We ran DFT-PBEsol on a (112̄0) slab of InAgTi (thickness ≈ 9 Å, Au substituted for the outermost Ag) and found that its electronic density of states near the Fermi level (within about 0.2 eV) is 0.973 states/eV per atom.

We ran HSEsol on Mg2La3Ag (P4/mmm) and found that its electronic density of states near the Fermi level (within about 0.2 eV) is 0.811 states/eV per atom.

When AlCrZrC (No. 187) is calculated with BLYP, the electronic density of states near the Fermi level (within about 0.2 eV) is 0.672 states/eV per atom, the spin polarisation in the vicinity of the Fermi level is 35.67 % and the largest local magnetic moment (spin contribution) is 1.478 μB.

When the Sn₃CuAu₂ (1 1 0) surface (No. 63) (8.3 Å slab) is calculated with DFT-r2SCAN, the electronic density of states near the Fermi level (within about 0.2 eV) is 0.421 states/eV per atom.

When In₃Rh₂La₃ (No. 12) is calculated with DFT-PBEsol, the electronic density of states near the Fermi level (within about 0.2 eV) is 0.563 states/eV per atom, the arithmetic mean of the Voigt and Reuss shear moduli is 32.92 GPa, the Hill Young's modulus E_H is 84.93 GPa, the isotropic Poisson ratio (VRH) is 0.290, the longitudinal wave velocity of the polycrystalline aggregate is 3.729 km s⁻¹ and the transverse wave speed c_T in a polycrystalline solid is 2.029 km s⁻¹.

When the Co₂TmB₂C (1 0 0) surface (No. 139) (3.5 Å slab) is calculated with DFT-PBEsol, the electronic density of states near the Fermi level (within about 0.2 eV) is 1.991 states/eV per atom, the spin polarisation in the vicinity of the Fermi level is -75.40 % and the largest local magnetic moment (spin contribution) is 1.371 μB.

When the CoCaSi (1 0 0) surface (No. 129) (5.8 Å slab) is calculated with DFT-HSE06, the electronic density of states near the Fermi level (within about 0.2 eV) is 0.341 states/eV per atom.

When CaY2Au2CuIn3 (Amm2) is calculated with SOGGA, the electronic density of states near the Fermi level (within about 0.2 eV) is 0.420 states/eV per atom.

When the CrMo₂VN₄ (112̄0) surface (No. 156) (5.5 Å slab) is calculated with DFT-HSE06, the electronic density of states near the Fermi level (within about 0.2 eV) is 0.337 states/eV per atom.

We ran HISS on the Al₃V₂ (1 0 0) surface (No. 83) (9.0 Å slab) and found that its electronic density of states near the Fermi level (within about 0.2 eV) is 0.359 states/eV per atom.

When the Mo₂Ta (1 1 0) surface (No. 123) (6.7 Å slab) is calculated with WC, the electronic density of states near the Fermi level (within about 0.2 eV) is 1.180 states/eV per atom.

When WTi₃ (No. 63) is calculated with r2SCAN+SOC, the electronic density of states near the Fermi level (within about 0.2 eV) is 1.433 states/eV per atom.

When the (110) surface of MgLa2Al (Fm-3m) (10.8 Å film) is calculated with HSE12s, the electronic density of states near the Fermi level (within about 0.2 eV) is 0.726 states/eV per atom.

We ran rev-vdW-DF2 on the Mo₂Hf₂C₃ (1 1 0) surface (No. 12) (9.0 Å slab) and found that its electronic density of states near the Fermi level (within about 0.2 eV) is 0.485 states/eV per atom.

We ran DFT-r2SCAN on Pd4As (P-421c) and found that its electronic density of states near the Fermi level (within about 0.2 eV) is 0.547 states/eV per atom.

When AlAg₆ (No. 139) is calculated with DFT (LDA), the electronic density of states near the Fermi level (within about 0.2 eV) is 0.267 states/eV per atom.

When the (110) surface of HfZr5In4 (P4/mmm) (4.4 Å film) is calculated with DFT-PBEsol, the electronic density of states near the Fermi level (within about 0.2 eV) is 1.872 states/eV per atom.

When NbHf₃CN₂ (No. 44) is calculated with GAM, the electronic density of states near the Fermi level (within about 0.2 eV) is 0.418 states/eV per atom.

When the (10-10) surface of LaPtPdIn (P63mc) (12.0 Å film) is calculated with DFT-r2SCAN, the electronic density of states near the Fermi level (within about 0.2 eV) is 0.569 states/eV per atom.

When the Ag₄Sc (1 1 0) surface (No. 87) (9.2 Å slab) is calculated with AM05, the electronic density of states near the Fermi level (within about 0.2 eV) is 0.578 states/eV per atom.

We ran mBEEF on the (100) surface of La2Ni2Ga (P4/mbm) (3.6 Å film) (remark: doubtful) and found that its electronic density of states near the Fermi level (within about 0.2 eV) is 0.707 states/eV per atom.

When a two-dimensional structure of GaYI (No. 164) (2 monolayers) is calculated with SG4, the electronic density of states near the Fermi level (within about 0.2 eV) is 0.260 states/eV per atom.

We ran r2SCAN+SOC on V3W (Fm-3m) and found that its electronic density of states near the Fermi level (within about 0.2 eV) is 1.367 states/eV per atom and its ⟨v_F⟩ is 4.245 10⁵ m/s.

We ran DFT-HSE06 on the (101) surface of ScZr4In5 (P4/mmm) (9.3 Å film) and found that its electronic density of states near the Fermi level (within about 0.2 eV) is 0.468 states/eV per atom.